Calculated properties

crystal	case	theory	remark	result
4H-SiC(0001) surface with one OH group bonded to each topmost Si	reaction O-H* + Hf(MeCp)2Me(OMe) → O-Hf(MeCp)2Me* + MeOH (Hf(MeCp)2Me(OMe) = methoxo(methyl)bis(methylcyclopentadienyl)hafnium), 0.98 nm² cell, gas at 10 Pa	transition-state theory on rev-vdW-DF2//r2SCAN+rVV10	this method missed its lab check on sticking probabilities; on the hexagonally stacked one of this polytype's two terraces; with estimated vibrations	base-10 logarithm of the per-site net rate in s⁻¹ at 150 °C, assuming no competing reactions -17.2; base-10 logarithm of the per-site net rate in s⁻¹ at 250 °C, assuming no competing reactions -14.8; base-10 logarithm of the per-site net rate in s⁻¹ at 350 °C, assuming no competing reactions -13.1; base-10 logarithm of the per-site net rate in s⁻¹ at 450 °C, assuming no competing reactions -11.9
clean copper (100) surface	bis(ethylcyclopentadienyl)ruthenium adsorbed on a full inhibitor layer of butanethiol (bound by BuSH → C4H9S* + ½ H2; 5.9 per nm²), 1.01 nm² cell, gas at 10 Pa	transition-state theory on r2SCAN+rVV10	not checked against measurements; crowded by its periodic images; with estimated vibrations	common logarithm of the fraction of sites occupied by the intact molecule at equilibrium at 250 °C, disregarding reactions -8.5
Mo(110), with half a layer of O in threefold hollows (2×1)	MoCl5 adsorbed, 1.12 nm² cell, gas at 10 Pa	transition-state theory on r2SCAN+rVV10	not checked against measurements; includes a rearrangement of the surface; the adsorbed molecule has a nearly broken bond	common logarithm of the fraction of sites occupied by the intact molecule at equilibrium at 250 °C, disregarding reactions 0.0
a-HfO₂ with a surface OH coverage of 6.7 per nm²	reaction Hf(NEtMe)4 → HfC12H32N4(H)* (in which the surface's O-H bond parts, with what it took from the surface in brackets; Hf(NEtMe)4 = tetrakis(ethylmethylamido)hafnium) at a full inhibitor layer of butylphosphonic acid (bound by BuPO3H2 + OH* → PC4H10O3* + H2O; 3.3 per nm²), 1.19 nm² cell, gas at 10 Pa	transition-state theory on HSE06-D3(BJ)//r2SCAN+rVV10	not checked against measurements; an unconfirmed saddle; one patch of a glass that a learned potential made; the product can fall back, so it assumes a further step that takes 1 s; with estimated vibrations	base-10 logarithm of the per-site net rate in s⁻¹ at 150 °C, assuming no competing reactions -20.1; base-10 logarithm of the per-site net rate in s⁻¹ at 250 °C, assuming no competing reactions -19.8; base-10 logarithm of the per-site net rate in s⁻¹ at 350 °C, assuming no competing reactions -19.5
bare TiN(100)	reaction MoO2(acac)2 → C10H13MoO6* + H* (by C-H scission, on the surface's metal atoms; MoO2(acac)2 = bis(acetylacetonato)dioxomolybdenum), 1.78 nm² cell, gas at 10 Pa	transition-state theory on optB88-vdW//r2SCAN+rVV10	r2SCAN+rVV10 missed its lab check on sticking probabilities; crowded by its periodic images; with estimated vibrations	log k_b (base 10, backward reaction, s⁻¹) at 250 °C 4.5; log10 of the reactive sticking probability at 250 °C 0.0
clean ruthenium (0001) surface	reaction Ru(EtCp)2 → C14H17Ru* + H* (by C-H scission; Ru(EtCp)2 = bis(ethylcyclopentadienyl)ruthenium) at a full inhibitor layer of imidazole (bound by imidazole → C3H3N2* + ½ H2; 4.4 per nm²), 1.57 nm² cell	rev-vdW-DF2//r2SCAN+rVV10	not checked against measurements; the inhibitors move aside, over an unknown barrier; the top may be a constrained point on the way into the layer	ΔE_TS (vs. separated reactants) 1.50 eV; activation barrier relative to the adsorbed state 2.09 eV; shift of the transition-state energy by the inhibitor, inhibited less uninhibited surface, each at its best site 3.34 eV
Si(100)-(2×1), with one OH and one H on each dimer, and every OH on the same side of the row	reaction O-H* + MoCl5 → O-MoCl4* + HCl, 1.18 nm² cell	HSE06-D3(BJ)//r2SCAN+rVV10	r2SCAN+rVV10 missed its lab check on barriers; a lower, reacted state exists; includes a surface proton's move; other bonds change too	activation barrier relative to the adsorbed state 0.76 eV
methylated a-SiO₂ representing SiOCH, with surface densities of 2.8 nm⁻² for Si-CH₃ and 1.4 nm⁻² for OH	reaction O-H* + Al(iBu)3 → O-Al(iBu)2* + isobutane (Al(iBu)3 = triisobutylaluminium) at a full inhibitor layer of (dimethylamino)trimethylsilane (bound by SiMe3(NMe2) + H* → SiC3H9* + C2H7N; 0.7 per nm²), 1.45 nm² cell, gas at 10 Pa	transition-state theory on HSE06-D3(BJ)//r2SCAN+rVV10	not checked against measurements; one patch of a glass that a learned potential made; the slab may have a lower form; with estimated vibrations	Arrhenius parameter E_a for the rate constant from the adsorbed state at 250 °C 1.51 eV; log10 of the surface reaction rate constant relative to the adsorbed state, k in s⁻¹, T = 250 °C -2.9; log k_b (base 10, backward reaction, s⁻¹) at 250 °C -12.0; 250 °C desorption rate constant of the gaseous product, as log10(k/s⁻¹) 12.8; log10 of the reactive sticking probability at 250 °C -14.0